When monoclinic KCrBi₂O₇ (space group C2) is calculated with r²SCAN (remark: doubtful), the density of states within about 0.4 eV of the Fermi level is 0.392 states/eV per atom.
When FeCoO$_2$ (space group P3m1, No. 156) (-0.75% uniaxial strain along [0001]) is calculated with PBEsol, the density of states within about 0.4 eV of the Fermi level is 0.960 states/eV per atom, the spin polarisation near the Fermi level is -77.70 %, the largest spin moment on one atom is 3.482 μB and the energy relative to the unstrained cell is 0.159 meV/atom.